DFT results

[ωB97M-V//ωB97X-D3(BJ)] gas-phase electron-impact dissociative ionization e + MoOFCl → MoOCl⁺ + F + 2e (remark: not checked against measurements): thermochemical threshold energy at 0 K = 13.90 eV